First-principles data

According to DD-PBE0 on HSE06 geometries, a Cl_O-Y_Zr pair in monoclinic O₂Zr (P2₁/c, monoclinic) (charge +1, spin 1/2, on the O site with 3 Zr at a mean 2.09 Å, about C1 symmetry, nucleus: Zr with 7 O at 2.04 to 2.28 Å, 2.21 Å from the atom with the most spin) (remark: this charge is never the stable one; the isotropic part lacks core polarization) has an axial ⁹¹Zr hyperfine coupling b (A∥ = a + 2b) of 0.46 MHz.

According to PBEsol on HSE06 geometries, a F_O-Y_Hf pair in ordered Hf₀.₅Zr₀.₅O₂ (Pc, monoclinic) (polar orthorhombic phase, Hf and Zr in alternate (001) planes, charge +1, spin 1/2, on the O site with 2 Hf and 1 Zr at a mean 2.11 Å, about C1 symmetry, nucleus: Zr with 7 O at 2.09 to 2.26 Å, 2.12 Å from the atom with the most spin) (remark: a lower, rearranged state exists; the isotropic part lacks core polarization) has an axial ⁹¹Zr hyperfine coupling b (A∥ = a + 2b) of 0.18 MHz.

At the HSE06 level, N on O's site next to Y on Zr's site in ZrSiO4 (I41/amd) (charge 0, spin 1, about Cs symmetry, nucleus: Zr with 7 O at 2.06 to 2.30 Å and 1 N at 2.26 Å, 2.26 Å from the atom with the most spin) (remark: the isotropic part lacks core polarization) shows an axial ⁹¹Zr hyperfine coupling b (A∥ = a + 2b) of 0.49 MHz.

According to PBEsol on HSE06 geometries, a Zr_Hf-Oᵢ pair in o-HfO₂ (Pca2₁, orthorhombic) (charge +1, spin 1/2, about C1 symmetry, nucleus: Zr with 8 O at 2.05 to 2.30 Å, part of the defect, 2.2 Å from the atom with the most spin) (remark: this charge is never the stable one; the electron may be partly the host's own; the isotropic part lacks core polarization) has an axial ⁹¹Zr hyperfine coupling b (A∥ = a + 2b) of 0.39 MHz.

At the DD-PBE0 on HSE06 geometries level, a Zr_Y-v_Y pair in C-type O₃Y₂ (charge -1, spin 1/2, on the Y site with 6 O at a mean 2.28 Å and the Y site with 6 O at a mean 2.28 Å, about C1 symmetry, nucleus: Zr with 6 O at 1.98 to 2.28 Å, part of the defect, 5.71 Å from the atom with the most spin) (remark: this charge is never the stable one; the isotropic part lacks core polarization) shows an axial ⁹¹Zr hyperfine coupling b (A∥ = a + 2b) of -0.04 MHz.

At the PBEsol on HSE06 geometries level, a Zr_Al-Hᵢ pair in corundum (Al₂O₃) (charge +1, spin 1/2, about C1 symmetry, nucleus: Zr with 1 H at 1.93 Å and 6 O at 1.99 to 2.14 Å, part of the defect, 1.93 Å from the atom with the most spin) (remark: this charge is never the stable one; the isotropic part lacks core polarization) shows an axial ⁹¹Zr hyperfine coupling b (A∥ = a + 2b) of -20.8 MHz.

According to HSE06, a Zr_Si-Zr_Si pair in quartz (O₂Si) (P3₂21, trigonal) (charge +1, spin 1/2, about C1 symmetry, nucleus: Zr with 6 O at 1.90 to 2.83 Å, part of the defect, 2.17 Å from the atom with the most spin) (remark: the isotropic part lacks core polarization) has an axial ⁹¹Zr hyperfine coupling b (A∥ = a + 2b) of -0.27 MHz.